rev-vdW-DF2 gives the reaction (EtCp)* → CH3CH2CCHCHCHCH* on Co/Si-terminated CoSi2(110) a transition-state C–C bond length for the bond being broken of 2.11 Å, an absolute value of the transition-state imaginary frequency, frozen slab of 306 cm^-1, a net atomic Bader charges summed over the adsorbate in the transition state of -1.54 e and a ZPE difference between transition state and initial state of -0.07 eV.

HSE06 on r2SCAN geometries predicts that Be interstitial at the perfect 60° dislocation in Si (Fd-3m, no. 227) (Burgers vector 1/2⟨110⟩, line along ⟨110⟩, glide plane (111), core structure: glide set, with a 5/7 ring and its core atoms paired along the line, one defect per 15.4 Å of line) (remark: the same calculation in r2SCAN missed its lab check) has a binding energy to the dislocation (positive = attractive) at a Fermi level 0.23 eV above the VBM of 0.86 eV and a binding energy to the dislocation (positive = attractive) at a Fermi level 0.73 eV above the VBM of 1.54 eV.

r2SCAN ΔSCF on HSE06 geometries predicts that an O atom (bonded to 1 H at 0.96 Å, 1 Si at 1.67 Å and 1 Hf at 2.43 Å; bonded to the added H; 1.0 Å into the amorphous SiO2 from the interface) at interstitial H (charge +1; 1.3 Å into the amorphous SiO2 from the interface) in a stack of monoclinic HfO2(001) on amorphous SiO2 (remark: atoms' shifts narrowly missed their lab check; one small model of the interface) has a XPS binding-energy shift of O 1s from the same atom's defect-free value of 3.36 eV.

HSE06 predicts that the point defect Mg_Al in θ-Al2O3 (C2/m, no. 12) (charge +1, spin 1, on the Al site with 6 O at a mean 1.93 Å, about Cs symmetry, nucleus: O with 3 Al at 1.77 to 1.90 Å, 3.06 Å from the atom with the most spin) has an atomic p spin population ρp (PAW sphere) of 0.030 electrons.

r2SCAN + one-dimensional multiphonon theory with HSE06 coupling gives the (V_Ga + N_O) complex in β-Ga2O3 (C2/m, no. 12) (on the Ga site with 4 O neighbours at a mean 1.84 Å and the O site with 3 Ga neighbours at a mean 1.87 Å, net spin 1 μB at charge -1 and 0 μB at charge -2, in a metastable form at charge -1) (remark: one charge is never the lowest (negative U); such values missed their lab check badly, and real capture can be far faster) an electron capture cross section by direct multiphonon emission at 300 K for the defect in charge state -1 of 3.6e-17 cm².

DD-PBE0 predicts that interstitial H in amorphous In-W-Zn-O with an In:W:Zn atomic ratio of 3:1:2 (mean over sites) (remark: a learned potential made the glass; not checked against measurements) has an E(OH beside 2 trapped e⁻) − E(hydride) at charge -1 of -0.63 eV.

RPBE//rev-vdW-DF2 predicts that PH3(ads) → PH2(ads) + H(ads) on Al-terminated NiAl(100) (remark: not checked against measurements) has a ΔE_rxn (species adsorbed separately) of -1.14 eV.

r2SCAN molecular dynamics predicts that the recoil ejection of O from the surface of aminated monoclinic HfO2(001) with 3.8 bridging NH2 and 3.8 bridging OH per nm² (kick along the outward normal to the O atom, which has 2 O-Hf bonds to the surface and lies 1.25 Å below the highest atom, 1.06 nm² cell at 0 K, one trajectory after a recoil of 11.03 eV) has a maximum restoring force F_max on O of 5.58 eV/Å, an oxygen height increase Δh at peak force of 0.80 Å, an emission angle with respect to the normal at the moment the oxygen escapes the surface of 17 degrees, a tangential kinetic energy of the oxygen atom as it breaks free of the surface of 0.10 eV, a kinetic energy of the substrate when O clears the surface of 0.51 eV and a maximum displacement magnitude among slab atoms when the O recoil has just cleared the surface of 0.32 Å.

PBEsol gives the band of the bend of OH bonded to two Zn (mixed with the bend of OH bonded to Ga; the higher in wavenumber of 2 such; one mode per cell) at the reacting site after the step O-H* + AlMe3 → O-AlMe2* + CH4 on amorphous InGaZnO4 with 6.9 OH per nm² (1.2 nm² cell) (remark: not checked against measurements; one small patch, and a learned potential made the glass; the product may have lower forms; rough, from few k-points) a total in-plane IR intensity per cell (both components added) of 57 km/mol.

PBEsol on rescaled r2SCAN geometries predicts that an extra N atom in amorphous W36Si14N50 (in one cell, at the most stable site, with nearby atoms Si 1.69, Si 1.74, W 2.15, W 2.30 Å away, without zero-point energy) (remark: not checked against measurements; the glass itself settled at a site, which makes this unsure; a learned potential made the glass) has a dissolution energy per atom from gaseous N2 at the most stable site of -1.20 eV.

optB88-vdW//rev-vdW-DF2 predicts that the reaction Si2Cl6* → 2 SiCl3* on Si-terminated IrSi(011) (axes b < a < c) precovered with 19.1 Ir per nm² (1.57 nm² cell) (remark: the same calculation in rev-vdW-DF2 missed its lab check on clean surfaces' barriers; the surface itself rearranges; DFT didn't follow the whole path; the saddle is mainly another motion than the bond's breaking) has an activation energy from the adsorbed reactant of 0.63 eV.

HSE06 gives a missing oxygen atom with 2 added hydrogen atoms near the interface of Al2O3 with the cation-terminated In0.5Ga0.5As(001) substrate (0.1 Å into the In0.5Ga0.5As from interface 1, the upper cation-terminated (001) face of In0.5Ga0.5As against Al2O3) (remark: one site in one model; the passivant doesn't stay bonded at the defect) a total spin magnetic moment (q = +4) of 0.00 μB.

r2SCAN+rVV10 gives the reaction Si-O + HCl → Si-Cl + H-O of one molecule with one Si-O bond in La2Si2O7 glass (at one 1.69 Å bond picked as typical, with the attacked Si bonded to 4 O, and the leaving O to 2 Si and 1 La at angles of 90° and 135° to the bond, in the product) (remark: a learned potential made the glass; other bonds change too) a net Bader charge of the silicon atom under attack of 3.14 e, a Bader effective charge of the departing O atom of -1.48 e, a Bader charge of the chlorine from the molecule of -0.77 e and a partial charge (Bader) on the transferred H of 0.63 e.

r2SCAN predicts that an O atom (bonded to 2 In and 1 Ga at 1.81 to 2.12 Å) in amorphous In-Ga-Zn oxide (In:Ga:Zn = 1:2:1) (defect-free, quenched sample 5) (remark: such values missed their lab check; a learned potential made the glass) has an oxygen-17 quadrupolar coupling C_Q of 4.41 MHz and an EFG asymmetry parameter η of 0.73.

HSE06 predicts that the point defect In_i in 3C-GaP (in the lowest form on its migration path) (remark: a rival form or path lies close; not checked against measurements) has a P_min (q = +1, EF at VBM), lowest principal value of the elastic dipole tensor Pij (P > 0 for expansion) of 16.5 eV, an intermediate principal double-force moment of the defect (elastic dipole, positive = expansive), charge +1, Fermi level at the top of the valence band of 17.3 eV and a P_max(q = +1, EF = E_VBM), largest eigenvalue of the elastic dipole tensor (positive = expansion) of 17.3 eV.

HSE06 on r2SCAN geometries gives an O atom (bonded to 1 Ga and 3 Zn at 1.89 to 2.08 Å) in a-GaZnO (Ga:Zn = 1:5) (defect-free, quenched sample 5) (remark: such values missed their lab check; a learned potential made the glass) an oxygen-17 quadrupolar coupling C_Q of -3.15 MHz.

rev-vdW-DF2//r2SCAN+rVV10 predicts that the reaction Zn(C2H5)2(g) → ZnC2H5* + C2H5* (dissociative adsorption) at two atoms of one trimer (bare As and bare As) on clean GaAs(111)B-2×2 (1.66 nm² cell) (remark: r2SCAN+rVV10 missed its lab check on barriers) has an Ea from the adsorbed state of 0.73 eV, an apparent barrier referenced to separated reactants of 0.32 eV, a reverse barrier of 1.34 eV and an overall activation energy, largest rise from any state to a later one of 0.73 eV.

r2SCAN-D4/SMD//B3LYP-D4 gives the aqueous oxidation of the Si-Si bond of SiH(OSiH3)(SiH3)-SiH3 (a cluster model of silicon's native oxide) by ClO⁻ (3 further explicit waters, etchant at 1 mol/L, one-step oxidation) (remark: this method missed its lab check) a ΔGRC relative to isolated reactants (T = 25 °C) of 33.7 kJ mol⁻¹, a Gibbs energy of the transition state relative to the separated reactants (2 Si-O bonds form, Si-Si breaks and O-Cl breaks, 25 °C) of 41.9 kJ/mol and a Gibbs energy ΔG of the post-reactive complex relative to the reactants at infinite separation (25 °C) of -456.6 kJ mol⁻¹.

RPBE//rev-vdW-DF2 gives the SiH2I2 adsorbate on the silicon-terminated (110) face of Mo3Si already covered by 8.9 additional silicon atoms per square nanometer (1.35 nm² cell) (remark: the same calculation in rev-vdW-DF2 missed its lab check on clean surfaces; an adsorbed state may be short-lived; it may split as it lands; it binds differently on the clean surface) a shift in adsorption energy vs. the clean surface (positive if weaker) of 1.17 eV.

r2SCAN gives a Ga atom (bonded to 4 O and 1 H; to 4 O without the defect; 1.90 Å from the defect) at an O vacancy with one H 4.0 Å away (charge -1; as H on metal; the missing O was bonded to 2 Ga and 2 Zn; the metals nearest to the vacant site are Ga at 1.3 Å, Zn at 1.8 Å, Zn at 2.0 Å, Zn at 3.1 Å and Ga at 3.6 Å) in amorphous In-Ga-Zn oxide (In:Ga:Zn = 1:3:6) (remark: not checked against measurements; a learned potential made the glass; metals trap two of the electrons, and in HSE06 such forms are almost never as stable as charge +1; includes a lasting rearrangement of the glass; without the cell's charged background, about 0.2 eV higher per unit of positive charge; with the core hole its sign may differ) a Ga 1s BE shift (initial state only) vs. mean Ga BE of the defect-free film of -0.34 eV and a ΔEB(Ga 1s, initial state) with respect to the same site in the defect-free cell of -0.05 eV.

HSE06 on r2SCAN geometries predicts that a Zn atom (bonded to 5 O; 2.36 Å from the defect) at interstitial H (charge -1; as a hydroxyl; nearest metals Zn at 2.4 Å, Zn at 2.4 Å, Zn at 2.4 Å, Ga at 2.6 Å and In at 2.7 Å) in amorphous oxide with a metal composition of In:Ga:Zn = 5:1:6 (remark: such values missed their lab check; a learned potential made the glass; it may ionize in a larger cell; metals trap two of the electrons, and in HSE06 such forms are almost never as stable as charge +1; includes a lasting rearrangement of the glass; the sign means little, as η is near 1) has an electric quadrupole interaction constant C_Q(⁶⁷Zn) of -20.2 MHz.

HSE06 predicts that a Si vacancy near the SiO2/4H-SiC(1-100) interface (5.6 Å into the 4H-SiC from interface 2, at a site bonded to 4 C) (remark: one site in one model) has a total spin magnetic moment (q = -4) of 0.00 μB and a shortest C···C separation across the vacancy, charge state -4 of 3.32 Å.

r2SCAN predicts that the (C_S + C_S) complex in 2H-MoS2 (P63/mmc, no. 194) (2H polytype, at the measured lattice, charge -1, D3h symmetry, local vibrational mode: the 4th highest of 5, shared by the defect's C and C) (remark: may lie within the host's longitudinal optical band) has a Δω_harm (¹²C→¹³C at both defect C atoms) of -10.0 cm^-1.

r2SCAN gives an In atom (bonded to 5 O; 3.96 Å from the defect) at interstitial H (charge -1; as a hydroxyl; nearest metals Ga at 2.5 Å, In at 2.7 Å, Ga at 3.1 Å, In at 3.2 Å and Ga at 3.2 Å) in amorphous In-Ga oxide (In:Ga = 1:2) (remark: such values missed their lab check, which had only other elements; a learned potential made the glass; the structure isn't a minimum in HSE06; metals trap two of the electrons, and in HSE06 such forms are almost never as stable as charge +1; includes a lasting rearrangement of the glass) a C_Q(¹¹⁵In) of 196 MHz and an EFG asymmetry parameter η of 0.89.